First-principles data

transition-state theory on rev-vdW-DF2//r2SCAN+rVV10 (no better than guessing on published processes) gives the initial uptake of RuO4 after the inhibitor butylamine (100 Pa; a full layer wherever it stays) on bare TiN(100) vs. a-SiO₂, σ(OH) = 4.1 nm⁻² (precursor partial pressure 10 Pa) (remark: this method missed its lab check on sticking probabilities; first steps on ideal surfaces, not a film's selectivity; one patch of a glass that a learned potential made; the limits are for a further step that takes 1 s or no time; the slab has a lower form; this approach missed its lab check on selectivity; uptake on TiN(100) is rough) a lower-bound log₁₀ uptake-rate ratio, TiN(100)/SiO₂, at 150 °C of 12.2, a lower-bound log₁₀ uptake-rate ratio, TiN(100)/SiO₂, at 250 °C of 10.7, a lower-bound log₁₀ uptake-rate ratio, TiN(100)/SiO₂, at 350 °C of 9.6, an upper bound of the log10 uptake-rate ratio of TiN(100) to SiO₂ at 150 °C of 24.7, an upper bound of the log10 uptake-rate ratio of TiN(100) to SiO₂ at 250 °C of 23.1 and an upper bound of the log10 uptake-rate ratio of TiN(100) to SiO₂ at 350 °C of 21.9.